Computed values

Within PBEsol, MgAl in No. 10 is found to have a density of states within about 0.2 eV of the Fermi energy of 0.452 states/eV per atom. Within PET-MAD-S 1.6 (machine-learned potential), La₃YO₆ in No. 156 (under biaxial strain of +0.5% in the (0001) plane) is found to have a mean atomic volume of 15.7 Å³ per atom. Within r2SCAN, Sr₂TiPbO₆ in No. 38 is found to have an average electron effective mass of 0.50 m_e. Within r2SCAN, Mg2SnSiN4 in C2 (at 16 GPa) is found to have a lattice parameter along the a axis of 9.783 angstrom, a lattice constant b of 4.585 angstrom, a c lattice constant of 9.000 angstrom, a density of 4.675 g/cm^3, an avg. NN distance r_NN of 1.846 angstrom and a shortest bond length from Mg to its first coordination sphere of 1.992 angstrom.